Computed values

With PBEsol+DMFT, we obtain for TaNb2WS2O6 [Cm, no. 8] a calculated band gap of 0.00 eV.
Calculations on S substituting for Cl in Cs2HfF4Cl2 [C2/m] (1 in 8) with HSE06 yield a calculated widest gap near the Fermi level of 3.726 eV, a calculated gap between filled and empty levels of 2.042 eV, a net spin moment of the cell of 1 μB and a largest spin moment on one atom of 0.720 μB.
Calculations on a neutral La vacancy in La2Rh3Ge [R-3m, no. 166] (supercell size: 24 atoms) with r2SCAN yield a density of states within about 0.4 eV of the Fermi level of 0.492 states/eV per atom.
Calculations on a nanosheet of CaBiBS4 [C2/m, no. 12] (2-layer stack) with HSE06+D3 yield a calculated band gap of 3.04 eV.